Simulation summary

* the aqueous cleavage of the In-P bond of In(OH)2(H2O)-PH2 (a cluster model of InP) by acid hydrolysis with H3O⁺, 6 further explicit waters, etchant at 1 mol/L, hydrolysis: ωB97M-V/C-PCM//B3LYP-D4 (remark: this method missed its lab check; the change with temperature is unreliable; the metal has fewer neighbors than in many solids, so may react far more easily than its film; the metal may hold too few waters; ωB97M-V's barriers on metals are below measured ones) log10 of the pseudo-first-order Eyring rate constant per bond in s⁻¹ at 80 °C and 1 mol/L etchant -1.3, log10 of the pseudo-first-order Eyring rate constant per bond in s⁻¹ at 160 °C and 1 mol/L etchant 1.2
* aqueous cleavage of the Si-Si bond of SiH(OSiH3)2-SiH3 (a cluster model of silicon's native oxide) by acid hydrolysis with H3O⁺, 3 additional explicit water molecules, 1 M etchant, direct pathway without adduct formation: LC-ωPBE-D3(BJ)/SMD//B3LYP-D4 (remark: this method missed its lab check; the change with temperature is unreliable; probably too high, as the hydronium must stay beside the bond) log10 of the pseudo-first-order Eyring rate constant per bond in s⁻¹ at 80 °C and 1 mol/L etchant -13.9, log10 of the pseudo-first-order Eyring rate constant per bond in s⁻¹ at 160 °C and 1 mol/L etchant -10.9
* aqueous reaction of H3PO4 with SiF3–N(SiH3)2 (a molecular model of silicon nitride) to cleave the Si–N linkage, etchant 1 mol dm⁻³, 1 additional explicit solvent water, associative mechanism: PBE0-D3(BJ)/SMD//B3LYP-D4 (remark: this method missed its lab check; the change with temperature is unreliable; ωB97M-V's Si-N barriers are far below those from measured etch rates) log10 of the pseudo-first-order Eyring rate constant per bond in s⁻¹ at 80 °C and 1 mol/L etchant 5.4, log10 of the pseudo-first-order Eyring rate constant per bond in s⁻¹ at 160 °C and 1 mol/L etchant 4.8
* HF2⁻-mediated Y–O bond scission in the Y2O3 model cluster Y(OH)2(H2O)-OY(OH)2(H2O) in water, 1 M etchant, 3 more waters treated explicitly, bond from the metal to the incoming group forms first: ωB97M-V/C-PCM//B3LYP-D4 (remark: this method missed its lab check; the metal has fewer neighbors than in many solids, so may react far more easily than its film; the metal may hold too few waters; ωB97M-V's barriers on metals are below measured ones; forms with a further bridge, which can be much lower, were left out) log10 of the pseudo-first-order Eyring rate constant per bond in s⁻¹ at 25 °C and 1 mol/L etchant 2.4
* the aqueous cleavage of the Al-N bond of [Al(OH)3-NH2]⁻ (a cluster model of AlN in an alkali) by HF, 3 further explicit waters, etchant at 1 mol/L, a path on which the metal first binds the new group: DLPNO-CCSD(T)/CBS//B3LYP-D4 plus ωB97M-V/SMD solvation (remark: this method missed its lab check; the change with temperature is unreliable; the metal has fewer neighbors than in many solids, so may react far more easily than its film; the metal may hold too few waters; ωB97M-V's barriers on metals are below measured ones) log10 of the pseudo-first-order Eyring rate constant per bond in s⁻¹ at 80 °C and 1 mol/L etchant 10.7
* Si–O scission in SiF3-OH by H3PO4(aq), plus 3 explicit H2O, etchant conc. 1 M, proceeding associatively: ωB97M-V/C-PCM//B3LYP-D4 (remark: this method missed its lab check; the change with temperature is unreliable; rough, as its top isn't a saddle) log10 of the pseudo-first-order Eyring rate constant per bond in s⁻¹ at 80 °C and 1 mol/L etchant 5.4, log10 of the pseudo-first-order Eyring rate constant per bond in s⁻¹ at 160 °C and 1 mol/L etchant 5.0
* HF2⁻-mediated Mo–O bond scission in the MoO3 model cluster MoO2(OH)-OMoO2OH in water, 1 more explicit water molecule(s), etchant 1 M, mechanism in which the metal first takes up the new group: LC-ωPBE-D3(BJ)/SMD//B3LYP-D4 (remark: this method missed its lab check; the change with temperature is unreliable; the metal has fewer neighbors than in many solids, so may react far more easily than its film; the metal may hold too few waters; with so few waters the barrier may be far off; ωB97M-V's barriers on metals are below measured ones; forms with a further bridge, which can be much lower, were left out) log10 of the pseudo-first-order Eyring rate constant per bond in s⁻¹ at 80 °C and 1 mol/L etchant 8.2
* H3O⁺-assisted hydrolysis of TaO(OH)2–OTaO(OH)2 (a cluster mimicking Ta2O5) at the Ta–O bond in water, extra explicit H2O: 4, etchant: 1 mol/L, reaction type: hydrolysis: LC-ωPBE-D3(BJ)/SMD//B3LYP-D4 (remark: this method missed its lab check; the metal has fewer neighbors than in many solids, so may react far more easily than its film; the metal may hold too few waters; ωB97M-V's barriers on metals are below measured ones; forms with a further bridge, which can be much lower, were left out) log10 of the pseudo-first-order Eyring rate constant per bond in s⁻¹ at 25 °C and 1 mol/L etchant 1.5
* hydrolysis of B-N in B(OH)2-NHBH2 (boron nitride cluster model) in aqueous solution, neat H₂O, associative path, 3 added explicit H₂O: r2SCAN-D4/SMD//B3LYP-D4 (remark: this method missed its lab check; a lower path may exist) lg(k/s⁻¹) per bond from Eyring theory in pure H2O at 25 °C -2.4
* reaction in water in which H2O2, acting with the F⁻ anion, oxidizes the Ge–Si bond of Ge(SiH3)3-SiH3 (a molecular model of SiGe), 3 extra waters included explicitly, relative to the preassociated etchant at 1 M, multistep oxidation path: r2SCAN-D4/SMD//B3LYP-D4 (remark: this method missed its lab check; the change with temperature is unreliable; ωB97M-V's barriers for Ge and SiGe are far above those from measured etch rates) log10 k (Eyring, per bond, k in s⁻¹, 80 °C, 1 M preassociated etchant) 3.2
* Si–O bond cleavage in the silicon oxynitride cluster model Si(NH2)2(OH)-OSiH3 by H2F3⁻ in aqueous solution, plus 3 explicit H2O, etchant conc. 1 M, proceeding associatively: PBE0-D3(BJ)/SMD//B3LYP-D4 (remark: this method missed its lab check; the change with temperature is unreliable; probably overstates the barrier, as another protonated group would leave first) log10 of the pseudo-first-order Eyring rate constant per bond in s⁻¹ at 80 °C and 1 mol/L etchant -0.1
* H3O⁺-assisted hydrolysis of Ge(OH)3–OGe(OH)3 (a cluster mimicking GeO2) at the Ge–O bond in water, plus 6 explicit H2O, etchant conc. 1 M, proceeding associatively: LC-ωPBE-D3(BJ)/SMD//B3LYP-D4 (remark: this method missed its lab check; the change with temperature is unreliable; probably too high, as the hydronium must stay beside the bond) log10 of the pseudo-first-order Eyring rate constant per bond in s⁻¹ at 80 °C and 1 mol/L etchant 3.6, log10 of the pseudo-first-order Eyring rate constant per bond in s⁻¹ at 160 °C and 1 mol/L etchant 3.0
* the aqueous cleavage of the In-O bond of In(OH)2(H2O)-OSn(OH)3 (a cluster model of an oxide of In, Ga, Zn or Sn, such as IGZO or ITO) by H3PO4, 3 further explicit waters, etchant at 1 mol/L, a path on which the metal first binds the new group: ωB97M-V/C-PCM//B3LYP-D4 (remark: this method missed its lab check; the change with temperature is unreliable; the metal has fewer neighbors than in many solids, so may react far more easily than its film; the metal may hold too few waters; ωB97M-V's barriers on metals are below measured ones; forms with a further bridge, which can be much lower, were left out) log10 of the pseudo-first-order Eyring rate constant per bond in s⁻¹ at 80 °C and 1 mol/L etchant 8.8, log10 of the pseudo-first-order Eyring rate constant per bond in s⁻¹ at 160 °C and 1 mol/L etchant 9.5
* Si–O bond cleavage in Si(OH)3-OSiH3 (a cluster model of SiO2) by H3PO4 in aqueous solution, no extra explicit H2O, [etchant] = 1 M, associative mechanism: r2SCAN-D4/SMD//B3LYP-D4 (remark: this method missed its lab check; the change with temperature is unreliable) log10 of the pseudo-first-order Eyring rate constant per bond in s⁻¹ at 80 °C and 1 mol/L etchant 0.5, log10 of the pseudo-first-order Eyring rate constant per bond in s⁻¹ at 160 °C and 1 mol/L etchant 1.0
* H3O⁺-assisted hydrolysis of Sc(OH)2(H2O)–OSc(OH)2(H2O) (a cluster mimicking Sc2O3) at the Sc–O bond in water, extra explicit H2O: 3, etchant: 1 mol/L, reaction type: hydrolysis: r2SCAN-D4/SMD//B3LYP-D4 (remark: this method missed its lab check; the change with temperature is unreliable; the metal has fewer neighbors than in many solids, so may react far more easily than its film; the metal may hold too few waters; ωB97M-V's barriers on metals are below measured ones; forms with a further bridge, which can be much lower, were left out) log10 of the pseudo-first-order Eyring rate constant per bond in s⁻¹ at 80 °C and 1 mol/L etchant 6.3, log10 of the pseudo-first-order Eyring rate constant per bond in s⁻¹ at 160 °C and 1 mol/L etchant 7.3
* aqueous Si-C hydrolysis of low-k OSG (cluster model Si(OH)3-CH3), adduct-free direct route in pure H₂O, 4 explicit waters in addition to the reactants: LC-ωPBE-D3(BJ)/SMD//B3LYP-D4 (remark: this method missed its lab check; the change with temperature is unreliable) lg(k/s⁻¹) per bond from Eyring theory in pure H2O at 80 °C -20.1, lg(k/s⁻¹) per bond from Eyring theory in pure H2O at 160 °C -15.9
* the aqueous cleavage of the Si-N bond of SiF3-NHBH2 (a cluster model of SiBN) by water, 3 further explicit waters, in pure water, associative path: r2SCAN-D4/SMD//B3LYP-D4 (remark: this method missed its lab check; the change with temperature is unreliable; ωB97M-V's Si-N barriers are far below those from measured etch rates) lg(k/s⁻¹) per bond from Eyring theory in pure H2O at 80 °C 5.8, lg(k/s⁻¹) per bond from Eyring theory in pure H2O at 160 °C 5.6
* acidic hydrolysis of the Si-Si bond of Si(SiH3)3-SiH3 (Si cluster model) by H3O⁺(aq), explicit solvation by 3 extra waters, 1 molar etchant, dissociative channel: LC-ωPBE-D3(BJ)/SMD//B3LYP-D4 (remark: this method missed its lab check; the change with temperature is unreliable; probably too high, as the hydronium must stay beside the bond) log10 of the pseudo-first-order Eyring rate constant per bond in s⁻¹ at 80 °C and 1 mol/L etchant -20.6, log10 of the pseudo-first-order Eyring rate constant per bond in s⁻¹ at 160 °C and 1 mol/L etchant -15.9
* the aqueous oxidation of the Si-Si bond of SiH2(SiH3)-SiH3 (a cluster model of silicon) by H2O2 with H3O⁺, 3 further explicit waters, etchant at 1 mol/L, its parts already together, one-step oxidation: ωB97M-V/SMD//B3LYP-D4 (remark: this method missed its lab check) log10 k (Eyring, per bond, k in s⁻¹, 25 °C, 1 M preassociated etchant) -9.8
* the aqueous cleavage of the Si-F bond of Si(OH)3-F by water, 2 further explicit waters, in pure water, associative path: r2SCAN-D4/SMD//B3LYP-D4 (remark: this method missed its lab check; the change with temperature is unreliable) lg(k/s⁻¹) per bond from Eyring theory in pure H2O at 80 °C 1.5, lg(k/s⁻¹) per bond from Eyring theory in pure H2O at 160 °C 1.8
* the aqueous cleavage of the Si-C bond of SiF3-C6H5 (a cluster model of a low-k film, as made or after a plasma) by HF2⁻, 3 further explicit waters, etchant at 1 mol/L, associative path: LC-ωPBE-D3(BJ)/SMD//B3LYP-D4 (remark: this method missed its lab check; the change with temperature is unreliable) log10 of the pseudo-first-order Eyring rate constant per bond in s⁻¹ at 80 °C and 1 mol/L etchant -1.3
* aqueous reaction SiF3-N(SiH3)2 + F⁻ (Si–N cleavage, SiN_x cluster model), plus 2 explicit H2O, etchant conc. 1 M, proceeding associatively: r2SCAN-D4/SMD//B3LYP-D4 (remark: this method missed its lab check; the change with temperature is unreliable; ωB97M-V's Si-N barriers are far below those from measured etch rates) log10 of the pseudo-first-order Eyring rate constant per bond in s⁻¹ at 80 °C and 1 mol/L etchant 6.6
* Al–N bond cleavage in Al(OH)2(H2O)-NHAl(OH)2(H2O) (a cluster model of AlN) by H3PO4 in aqueous solution, 1 M etchant, 3 more waters treated explicitly, bond from the metal to the incoming group forms first: LC-ωPBE-D3(BJ)/SMD//B3LYP-D4 (remark: this method missed its lab check; the metal has fewer neighbors than in many solids, so may react far more easily than its film; the metal may hold too few waters; ωB97M-V's barriers on metals are below measured ones; forms with a further bridge, which can be much lower, were left out) log10 of the pseudo-first-order Eyring rate constant per bond in s⁻¹ at 25 °C and 1 mol/L etchant 2.2
* hydrolytic cleavage of the indium–phosphorus bond of the InP model compound In(OH)2(H2O)-PH2 by H2O in an aqueous medium, no extra explicit H2O, [etchant] = 1 M, hydrolytic pathway: DLPNO-CCSD(T)/CBS//B3LYP-D4 plus ωB97M-V/SMD solvation (remark: this method missed its lab check; the change with temperature is unreliable; the metal has fewer neighbors than in many solids, so may react far more easily than its film; the metal may hold too few waters; ωB97M-V's barriers on metals are below measured ones) lg(k/s⁻¹) per bond from Eyring theory in pure H2O at 80 °C -4.8, lg(k/s⁻¹) per bond from Eyring theory in pure H2O at 160 °C -2.5